DFT results

Within optB88-vdW//r²SCAN+rVV10, the reaction N-H* + Ru(EtCp)(dmpd) → N-Ru(dmpd)* + EtCpH (Ru(EtCp)(dmpd) = (2,4-dimethylpentadienyl)(ethylcyclopentadienyl)ruthenium) at a full inhibitor layer of acetylacetone (enol) (bound by Hacac + NH2* → C5H7O2* + NH3; 3.4 per nm²) on a-Si3N4 with 4.3 NH2/nm² and 4.3 NH/nm² (A = 1.16 nm² per cell) (remark: not checked against measurements; from a constrained structure, not a true saddle; its edge-sharing tetrahedra may be unusually reactive; one patch of a glass that a learned potential made; the slab has a lower form) is found to have an energy of the transition state with respect to the separated reactants of 8.44 eV, an activation barrier from the adsorbed state of 9.38 eV and an increase in TS energy caused by the inhibitor, relative to the uninhibited surface, each at its best site of 7.61 eV.
The reaction AlMe3 → AlMe2* + Me* (AlMe3 = trimethylaluminium) at a full inhibitor layer of bis(dimethylamino)dimethylsilane (bound by SiMe2(NMe2)2 → SiC4H12N* + C2H6N*; 1.3 per nm²) on clean (110) facet of W (A = 1.48 nm² per cell) was studied in optB88-vdW//r²SCAN+rVV10 (remark: not checked against measurements; the top may be a constrained point on the way into the layer), where its energy of the transition state with respect to the separated reactants equals -0.10 eV.
The reaction HfCl4 → HfCl3* + Cl* at a full inhibitor layer of (dimethylamino)trimethylsilane (bound by SiMe3(NMe2) + H* → SiC3H9* + C2H7N; 2.5 per nm²), less one molecule per cell, on amorphous HfO2 with 6.7 OH per nm² (1.19 nm² cell) was studied in optB88-vdW//r²SCAN+rVV10 (remark: not checked against measurements; an unconfirmed saddle; one patch of a glass that a learned potential made), where its energy of the transition state with respect to the separated reactants equals -1.47 eV, its activation barrier from the adsorbed state equals 0.90 eV and its increase in TS energy caused by the inhibitor, relative to the uninhibited surface, each at its best site equals 0.53 eV.
Within optB88-vdW//r²SCAN+rVV10, the reaction Mo(CO)6 → Mo(CO)5* + CO at a full inhibitor layer of bis(dimethylamino)dimethylsilane (bound by SiMe2(NMe2)2 + H* → SiC4H12N* + C2H7N; 1.8 per nm²) on amorphous Al2O3 with 7.2 OH per nm² (1.11 nm² cell) (remark: not checked against measurements; one patch of a glass that a learned potential made; the slab has a lower form) is found to have an energy of the transition state with respect to the separated reactants of 0.82 eV, an activation barrier from the adsorbed state of 1.53 eV, an energy change of reaction from isolated reactants to adsorbed products of 0.19 eV and an overall energy change of reaction from isolated reactants to isolated products of 0.51 eV.
The reaction O-H* + MoF6 → O-MoF5* + HF at a full inhibitor layer of acetic acid (bound by AcOH + OH* → C2H3O2* + H2O; 3.4 per nm²) on amorphous SiO2 with 4.1 OH per nm² (1.45 nm² cell) was studied in optB88-vdW//r²SCAN+rVV10 (remark: not checked against measurements; one patch of a glass that a learned potential made; the slab has a lower form), where its energy of the transition state with respect to the separated reactants equals 1.65 eV, its activation barrier from the adsorbed state equals 2.08 eV, its energy change of reaction from isolated reactants to adsorbed products equals 1.18 eV and its overall energy change of reaction from isolated reactants to isolated products equals 0.89 eV.
The reaction Ru(tmm)(CO)3 → Ru(tmm)(CO)2* + CO* (Ru(tmm)(CO)3 = tricarbonyl(trimethylenemethane)ruthenium) at a full inhibitor layer of acetylacetone (enol) (bound by Hacac → C5H7O2* + ½ H2; 2.5 per nm²), less one molecule per cell, on clean (0001) facet of Ru (A = 1.57 nm² per cell) was studied in rev-vdW-DF2//r²SCAN+rVV10 (remark: not checked against measurements; the top may be a constrained point on the way into the layer), where its energy of the transition state with respect to the separated reactants equals 0.24 eV and its increase in TS energy caused by the inhibitor, relative to the uninhibited surface, each at its best site equals 3.58 eV.